DFT results

CsNaMg2As2 in P4mm
functional: PBEsol
remark: doubtful
direction-averaged optical dielectric constant: 7.878
long-wavelength index of refraction (isotropic average): 2.807

Na3TeF in Pm-3m, at a pressure of 2 GPa
functional: HLE16
direction-averaged optical dielectric constant: 3.236
long-wavelength index of refraction (isotropic average): 1.799
linear birefringence (e-ray index minus o-ray index): 0.000

SrLi2GeS2Se2 in C2
functional: r²SCAN
direction-averaged optical dielectric constant: 4.909
long-wavelength index of refraction (isotropic average): 2.216

LaY3In4S12 in Pm
functional: r²SCAN
direction-averaged optical dielectric constant: 7.284
long-wavelength index of refraction (isotropic average): 2.699

CdGa4P4Se in R3m, -1% uniaxial strain parallel to [0001]
functional: PBEsol
remark: doubtful
direction-averaged optical dielectric constant: 10.34
long-wavelength index of refraction (isotropic average): 3.216

K2TeI6 in Fm-3m
functional: LDA
direction-averaged optical dielectric constant: 5.597
long-wavelength index of refraction (isotropic average): 2.366
linear birefringence (e-ray index minus o-ray index): 0.000

Cs3BrCl2 in Cmcm
functional: PBEsol
direction-averaged optical dielectric constant: 2.575
long-wavelength index of refraction (isotropic average): 1.605

LiTlBr2 in Cmcm
functional: r²SCAN
direction-averaged optical dielectric constant: 3.747
long-wavelength index of refraction (isotropic average): 1.936

Cs2K2OAt2 in I4/mmm
functional: PBEsol
remark: doubtful
direction-averaged optical dielectric constant: 3.429
long-wavelength index of refraction (isotropic average): 1.852

Mg2CdHgS2Se2 in Pmm2, (010) biaxial strain, ε∥ = +3%, ε⊥ = 0
functional: PBEsol
remark: doubtful
direction-averaged optical dielectric constant: 6.402
long-wavelength index of refraction (isotropic average): 2.530

RbNa2P in Fm-3m
functional: PBEsol
remark: doubtful
direction-averaged optical dielectric constant: 7.594
long-wavelength index of refraction (isotropic average): 2.756

KLaTi2O6 in C2/m
functional: r²SCAN+D3(BJ)
direction-averaged optical dielectric constant: 3.489
long-wavelength index of refraction (isotropic average): 1.868

CsBrCl2 in P6_3/mmc
functional: r²SCAN
direction-averaged optical dielectric constant: 2.290
long-wavelength index of refraction (isotropic average): 1.513
linear birefringence (e-ray index minus o-ray index): 0.407

LiAu2BiCl6 in R-3
functional: r²SCAN+D4
direction-averaged optical dielectric constant: 4.418
long-wavelength index of refraction (isotropic average): 2.102
linear birefringence (e-ray index minus o-ray index): -0.248

MgCd3S2Se2 in R3m, at a pressure of 1.5 GPa
functional: r²SCAN+D3(BJ)-ATM
direction-averaged optical dielectric constant: 5.435
long-wavelength index of refraction (isotropic average): 2.331

Cs2Sn2O3 in R-3m
functional: PBEsol
remark: doubtful
direction-averaged optical dielectric constant: 5.292
long-wavelength index of refraction (isotropic average): 2.300

Li2BeZnSb2 in P-4m2
functional: PBEsol
remark: doubtful
direction-averaged optical dielectric constant: 12.72
mean κ_lat (T = 300 K): 4.688 W/(m·K)
phonon thermal conductivity κph in the plane normal to c at 300 K: 4.918 W/(m·K)
lattice contribution to the c-axis thermal conductivity at 300 K: 4.227 W/(m·K)
lattice thermal conductivity (κxx + κyy + κzz)/3 at 300 K with one isotope per element: 4.747 W/(m·K)
long-wavelength index of refraction (isotropic average): 3.566

BaSeI in Immm
functional: PBEsol+D3(BJ)
direction-averaged optical dielectric constant: 4.164
long-wavelength index of refraction (isotropic average): 2.041

vacancy-ordered double perovskite Rb2SnCl6, +2% uniaxial strain parallel to [001]
functional: PBEsol
direction-averaged optical dielectric constant: 2.941
long-wavelength index of refraction (isotropic average): 1.715
experimental value: unstrained Rb2SnCl6 (Fm-3m): refractive index 1.658 (at 589 nm)

B2Al2PAs3 in Cm
functional: r²SCAN+D3(BJ)
remark: doubtful
direction-averaged optical dielectric constant: 9.526
long-wavelength index of refraction (isotropic average): 3.086

Ca4CdTe5 in I4/mmm
functional: r²SCAN
remark: doubtful
direction-averaged optical dielectric constant: 7.304
long-wavelength index of refraction (isotropic average): 2.703

CuNbF6 in Fm-3m
functional: PBEsol
remark: doubtful
direction-averaged optical dielectric constant: 4.566
long-wavelength index of refraction (isotropic average): 2.137

BeCd2Te3 in P3m1, +1.2% biaxial strain in the (0001) plane
functional: PBEsol
remark: doubtful
direction-averaged optical dielectric constant: 8.453
long-wavelength index of refraction (isotropic average): 2.907

NaAg2ScCl6 in R-3
functional: r²SCAN+D3(BJ)
direction-averaged optical dielectric constant: 3.443
long-wavelength index of refraction (isotropic average): 1.855
linear birefringence (e-ray index minus o-ray index): 0.009

Li2InGaSe4 in I-4, at 1.5 GPa
functional: r²SCAN+D4
direction-averaged optical dielectric constant: 5.394
long-wavelength index of refraction (isotropic average): 2.322
linear birefringence (e-ray index minus o-ray index): 0.073

Rb2TeO2F4 in C2/m
functional: r²SCAN
direction-averaged optical dielectric constant: 2.325
long-wavelength index of refraction (isotropic average): 1.525

CuPS3 in P4_2/mnm, at a pressure of 8 GPa
functional: PBEsol
remark: doubtful
direction-averaged optical dielectric constant: 10.05
long-wavelength index of refraction (isotropic average): 3.170

CsNaZn2P2 in P4mm
functional: PBEsol
remark: doubtful
direction-averaged optical dielectric constant: 9.249
long-wavelength index of refraction (isotropic average): 3.041

SnGeO3 in R3
functional: HLE16
direction-averaged optical dielectric constant: 3.754
long-wavelength index of refraction (isotropic average): 1.938
linear birefringence (e-ray index minus o-ray index): -0.113

In3GaTeSe2S in Pm
functional: r²SCAN
direction-averaged optical dielectric constant: 10.30
long-wavelength index of refraction (isotropic average): 3.210

CaPbF6 in Fm-3m
functional: BLYP
direction-averaged optical dielectric constant: 2.078
long-wavelength index of refraction (isotropic average): 1.442
linear birefringence (e-ray index minus o-ray index): 0.000

Ag2InScSe3S in P1
functional: PBEsol
remark: doubtful
direction-averaged optical dielectric constant: 8.058
long-wavelength index of refraction (isotropic average): 2.839